Calculated properties

We ran DFT-PBEsol on ScAl2P6 (P6/mmm) and found that its near-Fermi-level density of states (DOS, window half-width ≈ 0.2 eV) is 0.334 states/eV per atom.